crystal & system & theory & remark & result \\
\hline
amorphous SiO2 with 2.1 OSiMe3 and 2.1 OH per nm² & C atom (in C2H4O2; bonded to 2 O and C, and to C of the surface) of reacted acetic acid (turned into C3H7O2 (with CH3 from the slab, on Si)), coverage 0.69 per nm² & HSE06 ΔSCF on r2SCAN+rVV10 geometries & not checked against measurements; one small patch, and a learned potential made the glass; the surface is metastable, as it has a lower form; other products may be lower & C 1s binding energy shift relative to C bonded to 2 O and C in gas-phase AcOH -2.65 eV \\
bare W(110) & C atom (bonded to H and 2 C, and to 2 W of the surface) of intact adsorbed Ru(EtCp)2, coverage 0.88 per nm² & PBEsol ΔSCF on r2SCAN+rVV10 geometries & not checked against measurements; partly dissociated, with a bond stretched by over 18% & carbon 1s core-electron binding energy plus the adsorbate-free surface's work function, relative to C bonded to H, 2 C and Ru in gas-phase bis(ethylcyclopentadienyl)ruthenium(II) (1.43, 1.43 and 2.18 Å from its heavy neighbours) -0.16 eV \\
pristine (001) facet of C54-type TiSi$_2$ & C atom (in C8H24N4Ta; bonded to 3 H and N; one of 7 alike) of reacted Ta(NMe2)5 (split into C8H24N4Ta (on Si and Ti) and C2H6N (on Ti)), coverage 0.64 per nm² & r2SCAN ΔSCF on r2SCAN+rVV10 geometries & not checked against measurements; the thin slab distorts; the surface is metastable, as it has a lower form; other products may be lower & ΔBE(C 1s) vs. C bonded to 3 H and N in Ta(NMe2)5(g), after adding the work function Φ of the adsorbate-free surface -1.57 eV; initial-state part of the C 1s shift (relative to C bonded to 3 H and N in gaseous Ta(NMe2)5, after adding the adsorbate-free surface's work function) 0.35 eV; final-state (screening) part of the C 1s shift (relative to C bonded to 3 H and N in gaseous Ta(NMe2)5, after adding the adsorbate-free surface's work function) -1.92 eV \\
pristine iridium (111) substrate & C atom (in C6H14NSi; bonded to H, N and 2 C; one of 2 alike) of reacted SiH3(NiPr2) (split into C6H14NSi (on Ir) and 3 × H (on Ir)), coverage 0.98 per nm² & RPBE ΔSCF on r2SCAN+rVV10 geometries & not checked against measurements; other products may be lower; the hole is probably overscreened in this small cell; a charge-transfer final state, so the main line may lie higher & core-level C 1s binding-energy shift (relative to C bonded to H, N and 2 C in gaseous SiH3(NiPr2), after adding the adsorbate-free surface's work function) 0.00 eV \\
pristine rhodium (111) substrate & C atom (bonded to 3 H and N; one of 6 alike) of intact adsorbed HfCp(NMe2)3, coverage 1.01 per nm² & r2SCAN ΔSCF on r2SCAN+rVV10 geometries & not checked against measurements & C 1s core-electron binding energy shift (ΔCEBE) from C attached to 3 H and one N in gaseous CpHf[N(CH3)2]3, with the surface's pre-adsorption work function φ added -0.15 eV; initial-state part of the C 1s shift (relative to C bonded to 3 H and N in gaseous HfCp(NMe2)3, after adding the adsorbate-free surface's work function) 2.27 eV; final-state (screening) part of the C 1s shift (relative to C bonded to 3 H and N in gaseous HfCp(NMe2)3, after adding the adsorbate-free surface's work function) -2.42 eV \\
clean (0001) face of Al$_2$O$_3$ in the alpha phase & C atom (bonded to 3 H and C; one of 2 alike) of intact adsorbed GaEt3, coverage 0.73 per nm² & PBEsol ΔSCF on r2SCAN+rVV10 geometries & not checked against measurements; at best metastable, as a reacted form is lower & C 1s binding energy shift relative to C bonded to 3 H and C in gas-phase GaEt3 -0.60 eV \\
bare (10-10) face of AlN & C atom (bonded to H and 2 C; one of 5 alike) of intact adsorbed aniline, coverage 1.08 per nm² & PBEsol ΔSCF on r2SCAN+rVV10 geometries & not checked against measurements & core-level C 1s binding-energy shift (relative to C bonded to H and 2 C in gaseous aniline, 1.39 and 1.40 Å from its heavy neighbours) 0.37 eV \\
Mo(110)-(2×1) with 0.5 ML of O in threefold hollow sites & C atom (in C4H10Ga; bonded to 2 H, C and Ga; one of 2 alike) of reacted GaEt3 (split into C4H10Ga (on O) and C2H5 (on Mo)), coverage 0.89 per nm² & PBEsol ΔSCF on r2SCAN+rVV10 geometries & not checked against measurements; other products may be lower & core-level C 1s binding-energy shift (relative to C bonded to 2 H, C and Ga in gaseous GaEt3, after adding the adsorbate-free surface's work function) -0.38 eV \\
clean monoclinic ZrO$_2$(-111) slab & C atom (in C2H3O2; bonded to 2 O and C) of reacted acetic acid (split into C2H3O2 (on Zr) and H (on O)), coverage 0.75 per nm² & r2SCAN ΔSCF on r2SCAN+rVV10 geometries & not checked against measurements; other products may be lower; less sure, as electrons probably drifted into a level that the hole pulls down & C 1s binding energy shift relative to C bonded to 2 O and C in gas-phase AcOH -1.35 eV; ΔBE_final-state(C 1s) vs. C bonded to 2 O and C in AcOH(g) -2.01 eV \\
4H-silicon carbide & pair made of a C self-interstitial and N in an interstitial position, 4H polytype, charge -1, on the C site with 4 Si at 1.89 Å, atom: C with 2 C at 1.52 to 1.56 Å and 2 Si at 1.72 to 1.97 Å, part of the defect & PBEsol ΔSCF on r2SCAN geometries & such values missed their lab check & C 1s core-level shift with respect to the site-averaged pristine bulk value -0.94 eV \\
pristine copper (111) substrate & C atom (in CH3; bonded to 3 H, and to 3 Cu of the surface) of reacted (3-dimethylaminopropyl)dimethylindium (split into C6H15InN (on Cu) and CH3 (on Cu)), coverage 1.14 per nm² & RPBE ΔSCF on r2SCAN+rVV10 geometries & not checked against measurements; other products may be lower & core-level C 1s binding-energy shift (relative to C bonded to 3 H and In in gaseous InMe2(dmp), after adding the adsorbate-free surface's work function) -0.30 eV \\
bare (110) face of RuAl & C atom (in C4H9S; bonded to 3 H and C) of reacted BuSH (split into C4H9S (on Ru) and H (on Ru)), coverage 1.00 per nm² & PBEsol ΔSCF on r2SCAN+rVV10 geometries & not checked against measurements; other products may be lower & core-level C 1s binding-energy shift (relative to C bonded to 3 H and C in gaseous BuSH, after adding the adsorbate-free surface's work function) -1.29 eV \\
pristine ruthenium (0001) substrate & C atom (bonded to O and 2 C, and to Ru of the surface) of intact adsorbed acetone, coverage 0.99 per nm² & r2SCAN ΔSCF on r2SCAN+rVV10 geometries & not checked against measurements & core-level C 1s binding-energy shift (relative to C bonded to O and 2 C in gaseous acetone, after adding the adsorbate-free surface's work function) -3.47 eV; initial-state part of the C 1s shift (relative to C bonded to O and 2 C in gaseous acetone, after adding the adsorbate-free surface's work function) 0.71 eV; final-state (screening) part of the C 1s shift (relative to C bonded to O and 2 C in gaseous acetone, after adding the adsorbate-free surface's work function) -4.18 eV \\
F/Si(100)-(2×1) (1 ML, one F per dimer atom) & C atom (in C2H6Ga; bonded to 3 H and Ga; one of 2 alike) of reacted GaMe3 (split into C2H6Ga (on Si) and CH3 (on Si)), coverage 0.85 per nm² & PBEsol ΔSCF on r2SCAN+rVV10 geometries & not checked against measurements; other products may be lower & shift in carbon 1s binding energy from that of carbon bonded to 3 H and Ga in trimethylgallium vapour -0.30 eV \\
β-Si$_3$N$_4$ (0001) facet functionalized with NH$_2$ at 6.0/nm² and NH at 6.0/nm² & C atom (in C7H13HfN2; bonded to 3 H and N; one of 2 alike) of the adsorbed product of the step N-Hf(C5H5)(NMe2)2* + NH3 → N-Hf(C5H5)(NH2)(NMe2)* + HNMe2 (earlier: HfCp(NMe2)3 binds at N-H and loses NMe2 as HNMe2), coverage 0.67 per nm² & PBEsol ΔSCF on r2SCAN+rVV10 geometries & not checked against measurements; the product may have lower forms & C 1s core-level shift relative to C bonded to 3 H and one N in gas-phase CpHf(NMe2)3 -1.07 eV \\
bare (100) face of TiN & C atom (bonded to H and 2 C; one of 3 alike) of intact adsorbed Pt(MeCp)Me3, coverage 0.86 per nm² & r2SCAN ΔSCF on r2SCAN+rVV10 geometries & not checked against measurements; partly dissociated, with a bond stretched by over 18% & core-level C 1s binding-energy shift (relative to C bonded to H, 2 C and Pt in gaseous Pt(MeCp)Me3, 1.43, 1.43 and 2.33 Å from its heavy neighbours, after adding the adsorbate-free surface's work function) -2.75 eV; initial-state part of the C 1s shift (relative to C bonded to H, 2 C and Pt in gaseous Pt(MeCp)Me3, 1.43, 1.43 and 2.33 Å from its heavy neighbours, after adding the adsorbate-free surface's work function) -1.10 eV; final-state (screening) part of the C 1s shift (relative to C bonded to H, 2 C and Pt in gaseous Pt(MeCp)Me3, 1.43, 1.43 and 2.33 Å from its heavy neighbours, after adding the adsorbate-free surface's work function) -1.65 eV \\
amorphous InGaZnO4 with 6.9 OH per nm² & C atom (in C2H5; bonded to 2 H and C, and to Ga of the surface) of reacted AlEt3 (split into C4H10Al (on O) and C2H5 (on Ga)), coverage 0.86 per nm² & r2SCAN ΔSCF on r2SCAN+rVV10 geometries & not checked against measurements; one small patch, and a learned potential made the glass; the surface is metastable, as it has a lower form; other products may be lower & C 1s binding energy shift relative to C bonded to 2 H, C and Al in gas-phase triethylaluminum -0.51 eV; initial-state part of the C 1s shift (relative to C bonded to 2 H, C and Al in gaseous AlEt3) 0.90 eV; final-state (screening) part of the C 1s shift (relative to C bonded to 2 H, C and Al in gaseous AlEt3) -1.41 eV \\
bare CoSi2(111), ending in a Si-Co-Si trilayer & C atom (in CH3; bonded to 3 H, and to Si of the surface) of reacted ZnMe2 (split into CH3Zn (on Co) and CH3 (on Si)), coverage 0.91 per nm² & PBEsol ΔSCF on r2SCAN+rVV10 geometries & not checked against measurements; other products may be lower & core-level C 1s binding-energy shift (relative to C bonded to 3 H and Zn in gaseous ZnMe2, after adding the adsorbate-free surface's work function) -1.20 eV \\
Si$_{0.5}$Ge$_{0.5}$(100)-(2×1) with the dangling bond of every dimer atom saturated by one H & C atom (in C4F6; bonded to 2 C and F; one of 2 alike) of reacted hexafluorobutadiene (inserted into a surface Ge-Si bond), coverage 0.82 per nm² & r2SCAN ΔSCF on r2SCAN+rVV10 geometries & not checked against measurements; one random arrangement of the alloy; other products may be lower; less sure, as electrons probably drifted into a level that the hole pulls down & core-level C 1s binding-energy shift (relative to C bonded to 2 C and F in gaseous C4F6) -2.31 eV; final-state (screening) part of the C 1s shift (relative to C bonded to 2 C and F in gaseous C4F6) -2.05 eV \\
surface-hydroxylated m-HfO$_2$(-111) (2.3 OH_t and 2.3 OH_br per nm²) & C atom (bonded to N and 2 C; C-N 1.35 Å, C-C 1.40 to 1.41 Å) of intact adsorbed benzotriazole, coverage 0.76 per nm² & r2SCAN ΔSCF on r2SCAN+rVV10 geometries & not checked against measurements & core-level C 1s binding-energy shift (relative to C bonded to N and 2 C in gaseous benzotriazole, 1.36, 1.39 and 1.41 Å from its heavy neighbours) -0.46 eV; initial-state part of the C 1s shift (relative to C bonded to N and 2 C in gaseous benzotriazole, 1.36, 1.39 and 1.41 Å from its heavy neighbours) 0.57 eV; final-state (screening) part of the C 1s shift (relative to C bonded to N and 2 C in gaseous benzotriazole, 1.36, 1.39 and 1.41 Å from its heavy neighbours) -1.03 eV \\
pristine cobalt (0001) substrate & C atom (bonded to 3 H and C; one of 2 alike) of intact adsorbed iPrOH, coverage 1.19 per nm² & PBEsol ΔSCF on r2SCAN+rVV10 geometries & not checked against measurements; the hole is probably overscreened in this small cell & core-level C 1s binding-energy shift (relative to C bonded to 3 H and C in gaseous iPrOH, after adding the adsorbate-free surface's work function) -0.76 eV \\